Calculated properties

We ran r²SCAN+rVV10 on the reaction Ge-O-H* + ZrCl4 → Ge-O-ZrCl3* + HCl (next cycle's ligand exchange; following O-H* + GeCl4 → O-GeCl3* + HCl and then O-GeCl3* + H2O → O-GeCl2(OH)* + HCl and then O-GeCl2(OH)* + H2O → O-GeCl(OH)2* + HCl and then O-GeCl(OH)2* + H2O → O-Ge(OH)3* + HCl; the grafted Ge is bonded to one O of the surface) on α-cristobalite SiO2(101) with a single-silanol density of 4.9 nm⁻² (calculated in a cell of 1.63 square nanometers) and found that its final-state Zr–O bond length (new bond) is 1.93 Å.
We ran r²SCAN+rVV10 on the reaction O-H* + O-Zr(NEtMe)3* → (O)2Zr(NEtMe)2* + HNEtMe (later ligand exchange; following O-H* + Zr(NEtMe)4 → O-Zr(NEtMe)3* + HNEtMe; the grafted Zr is bonded to one O and one OH of the surface) on amorphous Ta2O5 with 4.7 OH per nm² (1.27 nm² cell) (remark: may be largely strain; one patch of a glass that a learned potential made) and found that its bond distance of the new Zr-O bond in the product state is 2.16 Å.
When the reaction O-ZrCl3* + H2O → O-ZrCl2(OH)* + HCl (co-reactant's ligand exchange; following O-H* + ZrCl4 → O-ZrCl3* + HCl; the grafted Zr is bonded to one O and two OH of the surface) on hydroxylated hexagonal-phase La2O3 (0001) (OH coverage = 10.0 nm⁻²) (cell cross-section 1.20 nm² parallel to the surface) is calculated with r²SCAN+rVV10, the bond distance of the new Zr-O bond in the product state is 2.07 Å.